Simulation summary

Task: estimate the DFT (r2SCAN) result for an O vacancy near the interface of amorphous Al2O3 on amorphous InGa3Zn2O8 (4.9 Å into the amorphous InGa3Zn2O8 from interface 1) (remark: one site in one model; shallow levels aren't counted; a lower structure may be missing).
Answer: q for E_VBM ≤ E_F ≤ E_CBM in a-InGa3Zn2O8 2 e

Q: What does rev-vdW-DF2 with HSE06 band edges give for Ta at the Nb position (Ta_{Nb}) in ζ-niobium pentoxide (with the pure elements as reservoirs) (remark: not checked against measurements)?
A: The formation energy (E_F = E_g/2) is -0.59 eV and the equilibrium charge state for a mid-gap Fermi level is 0.00 e.

Task: estimate the DFT (r2SCAN) result for an O atom (bonded to 3 In and 1 Zn; 2.24 Å from the defect) at interstitial H (charge +1; as a hydroxyl; nearest metals Zn at 2.3 Å, Zn at 2.4 Å, Zn at 2.4 Å, In at 2.5 Å and Ga at 3.0 Å) in amorphous In-Ga-Zn oxide (In:Ga:Zn = 4:2:3) (remark: such values missed their lab check; a learned potential made the glass).
Answer: nuclear quadrupole coupling constant C_Q of ¹⁷O 2.03 MHz and quadrupolar asymmetry parameter η_Q 0.53

Task: estimate the r²SCAN+rVV10 result for a freestanding (011)-oriented HfO2 thin film 6 cation layers thick, cut from the ferroelectric orthorhombic Pca2_1 phase (polar axis c, bare) (remark: not checked against measurements; includes the effect of the field from its faces' net charge; it may have no barrier to the lower form; only metastable).
Answer: surface excess energy per unit area relative to the parent crystal, averaged over both sides 2.228 J/m², energy with respect to the bulk monoclinic (P21/c) phase 905.5 meV per cation and ΔE above the lowest-energy configuration found for the same film 201 meV per cation